At the transition-state theory on r²SCAN+rVV10 level, trihydrido(trimethylamine)aluminium adsorbed on clean copper (111) surface (0.88 nm² cell, gas at 10 Pa) shows a log10 of the equilibrium site occupancy (fraction of sites) by the intact molecule at 250 °C, neglecting reactions of 0.0. At the transition-state theory on rev-vdW-DF2//r²SCAN+rVV10 level, WF6 adsorbed on a full inhibitor layer of bis(dimethylamino)dimethylsilane (bound by SiMe2(NMe2)2 → SiC4H12N* + C2H6N*; 1.1 per nm²) on TiN(100) (clean surface) (1.78 nm² cell, gas at 10 Pa) (remark: not checked against measurements; with estimated vibrations) shows a log10 of the equilibrium site occupancy (fraction of sites) by the intact molecule at 400 °C, neglecting reactions of 0.0. At the transition-state theory on r²SCAN+rVV10 level, MoCl5 adsorbed on a full inhibitor layer of butyltrihydroxysilane (bound by Si(nBu)(OH)3 → SiC4H11O3* + ½ H2; 5.4 per nm²) on clean tungsten (110) surface (1.48 nm² cell, gas at 10 Pa) (remark: not checked against measurements; each molecule is taken to wait as the bound ion; the adsorbed precursor is ionized, so this holds only at about one per cell; with estimated vibrations) shows a log10 of the equilibrium site occupancy (fraction of sites) by the intact molecule at 400 °C, neglecting reactions of -0.2. According to transition-state theory on rev-vdW-DF2//r²SCAN+rVV10, trihydrido(trimethylamine)aluminium adsorbed on a full inhibitor layer of aniline (bound by aniline → C6H6N* + ½ H2; 1.9 per nm²) on clean ruthenium (0001) surface (1.57 nm² cell, gas at 10 Pa) (remark: not checked against measurements; with estimated vibrations) has a log10 of the equilibrium site occupancy (fraction of sites) by the intact molecule at 250 °C, neglecting reactions of 0.0. According to transition-state theory on optB88-vdW//r²SCAN+rVV10, H2 adsorbed on NH2/NH-terminated amorphous Si3N4 (4.3 and 4.3 groups/nm², respectively) following the adsorption step Mo(cht)(CO)3 → Mo(cht)(CO)2* + CO (1.16 nm² cell, gas at 10 Pa) (remark: not checked against measurements; one patch of a glass that a learned potential made; the slab has a lower form) has a log10 of the equilibrium site occupancy (fraction of sites) by the intact molecule at 250 °C, neglecting reactions of -7.7. At the transition-state theory on rev-vdW-DF2//r²SCAN+rVV10 level, (diisopropylamino)silane adsorbed on amorphous SiO2 with 4.1 OH per nm² (1.45 nm² cell, gas at 10 Pa) (remark: not checked against measurements; one patch of a glass that a learned potential made; the reference surface relaxed to a lower form; the slab has a lower form) shows a log10 of the equilibrium site occupancy (fraction of sites) by the intact molecule at 250 °C, neglecting reactions of -5.7. At the transition-state theory on r²SCAN+rVV10 level, tricarbonyl(trimethylenemethane)ruthenium adsorbed on a full inhibitor layer of bis(dimethylamino)dimethylsilane (bound by SiMe2(NMe2)2 + H* → SiC4H12N* + C2H7N; 3.1 per nm²), less one molecule per cell, on a-Ta2O5 with an OH site density of 4.7 sites/nm² (1.27 nm² cell, gas at 10 Pa) (remark: not checked against measurements; one patch of a glass that a learned potential made; the slab has a lower form; with estimated vibrations) shows a log10 of the equilibrium site occupancy (fraction of sites) by the intact molecule at 250 °C, neglecting reactions of -9.4. According to transition-state theory on rev-vdW-DF2//r²SCAN+rVV10, bis(ethylcyclopentadienyl)ruthenium adsorbed on a full inhibitor layer of butanethiol (bound by BuSH + OH* → C4H9S* + H2O; 5.2 per nm²) on amorphous InGaZnO4 with 6.9 OH per nm² (1.16 nm² cell, gas at 10 Pa) (remark: not checked against measurements; one patch of a glass that a learned potential made; the slab has a lower form; with estimated vibrations) has a log10 of the equilibrium site occupancy (fraction of sites) by the intact molecule at 250 °C, neglecting reactions of -9.1.